Computed values

Task: estimate the PBEsol result for a neutral V_Sc center in tetragonal Mg4ScZn5 (P4/mmm) (40-atom cell, chemical potentials of the pure elements) (remark: doubtful).
Answer: formation enthalpy 1.59 eV

Q: What does r2SCAN+SOC give for a S_Te center in a sheet of Zr3Se4Te2 (S doping level: 25%)?
A: The valence band maximum below the vacuum level is 5.34 eV.

Task: estimate the HSE06+D3(BJ) result for a neutral V_S center (site 2 of 3) in triclinic Mo3S3Se2Te (P1) (36-atom cell, chemical potentials of the pure elements) (remark: doubtful: it includes the strain energy of another functional's geometry).
Answer: formation enthalpy 3.85 eV

Q: What does HSE06 give for a C_O center (next to 2 Sc and 1 Ta) in wolframite-type scandium orthotantalate (1 of 16 replaced)?
A: The calculated gap between the highest occupied and lowest unoccupied levels is 2.313 eV, the net spin magnetic moment per cell is 2 Bohr magnetons and the max. atomic spin moment ms is 1.073 Bohr magnetons.

Task: estimate the HSE06 result for the (10-10) surface of YbZnSn (P63mc) (8.0 Å film).
Answer: work function Φ 4.27 eV

Q: What does rMS-RPBEl give for a neutral V_As center in orthorhombic ordered Ga0.75Al0.25P0.5As0.5 (Fmm2) (32-atom host supercell)?
A: The net spin magnetic moment per cell is 0.969 Bohr magnetons and the max. atomic spin moment ms is 0.118 Bohr magnetons.

Task: estimate the r2SCAN+SOC result for Sr2CaBN3 (P4/mmm) (remark: doubtful: it includes the strain energy of another functional's geometry).
Answer: ΔHf -1.15 eV per atom

Q: What does r2SCAN+D3(BJ) give for a neutral F_i center in cubic lutetium(III) fluoride (Pm-3m) (32-atom host supercell)?
A: The net spin magnetic moment per cell is 1 Bohr magnetons and the max. atomic spin moment ms is 0.485 Bohr magnetons.

Task: estimate the HSE06 result for the (11-20) surface of Y2Ni2Se (R-3m) (7.8 Å film).
Answer: calculated E_gap 0.00 eV

Task: estimate the r2SCAN+rVV10 result for rhombohedral ScNi9In2 (R-3m).
Answer: near-Fermi-level density of states (DOS, window half-width ≈ 0.4 eV) 0.927 states/eV per atom, spin polarization near EF -39.65 % and max. atomic spin moment ms 0.474 Bohr magnetons

Task: estimate the PBEsol result for orthorhombic Hf2Zr4Sn2Ge (Amm2).
Answer: ΔHf -0.64 eV per atom

Task: estimate the HISS result for tetragonal Ti2NiPtGe2 (P-4m2).
Answer: calculated E_gap 0.58 eV

Task: estimate the SOGGA result for the (100) surface of La3Co (Pnma) (10.4 Å film).
Answer: near-Fermi-level density of states (DOS, window half-width ≈ 0.2 eV) 1.287 states/eV per atom

Task: estimate the HSE06 result for a F_O center in rhombohedral diiron trioxide (R-3c) (F doping level: 16.7%) (remark: doubtful: the cells may be in different spin or electronic states, so their differences needn't come from the stated change).
Answer: net spin magnetic moment per cell 19 Bohr magnetons

Q: What does r2SCAN+SOC give for a Zr_Ta center (site 2 of 2) in monoclinic ordered Ta0.25Nb0.75P (Cm) (1 of 4 replaced) (remark: doubtful: the average over energy may be far from the value at the Fermi level itself, and can even change the other way)?
A: The near-Fermi-level density of states (DOS, window half-width ≈ 0.4 eV) is 0.347 states/eV per atom.

Task: estimate the MACE-MPA-0 (machine-learned potential) result for monoclinic Sr4SbAsBr2 (P2_1/m).
Answer: ΔHf -1.58 eV per atom

Q: What does HSE06 give for monoclinic CoNiCu4 (Cm)?
A: The calculated E_gap is 0.00 eV.

Task: estimate the PBEsol result for a B_C center (site 4 of 8) in trigonal Ta4MoSi3C8 (P3m1) (1 of 24 replaced).
Answer: substitution energy 0.29 eV

Q: What does PBEsol give for orthorhombic Hf3Co4Ge2Si2 (Immm)?
A: The ΔHf is -0.80 eV per atom.

Task: estimate the PBEsol result for the (10-10) surface of GdCd3 (P63/mmc) (11.4 Å film).
Answer: spin polarization near EF -46.46 % and max. atomic spin moment ms 7.054 Bohr magnetons

Task: estimate the PBEsol+DMFT result for a (010) slab of monoclinic Li2NiO3 (C2/m) (8.4 Å thick layer).
Answer: maximum long-time d-shell magnetic moment in the paramagnetic phase 0.811 Bohr magnetons, max. d-shell μ_inst 1.397 Bohr magnetons and quasiparticle mass enhancement 3.069

Q: What does r²SCAN give for a (100)-oriented film of Fe4Ni5 (slab thickness ca. 11 Å, Miller indices {110} in the underlying cubic lattice, Mn substitution at the outermost Fe positions)?
A: The work function Φ is 4.10 eV.

Q: What does PBEsol+SOC give for wurtzite-derived zinc silicon nitride?
A: The calculated maximum gap around the Fermi energy is 3.331 eV and the calculated gap between the highest occupied and lowest unoccupied levels is 3.331 eV.

Task: estimate the PBEsol result for the (110) surface of Cs2Ni3S4 (Fmmm) (7.6 Å film).
Answer: net magnetization 0.15 μB/atom